substitutional silicon (Si_Zn) with additional hydrogen near the a-Al$_{2}$O$_{3}$/a-InGaZn$_{4}$O$_{7}$ heterointerface, 2.6 Å into the amorphous InGaZn4O7 from interface 1 / HSE (remark: one site in one model; shallow levels aren't counted; includes a wider rearrangement of the stack) / stable charge state at the VBM of amorphous InGaZn$_{4}$O$_{7}$ 3 e / defect charge state with the Fermi level at the conduction band edge of amorphous InGaZn$_{4}$O$_{7}$ 1 e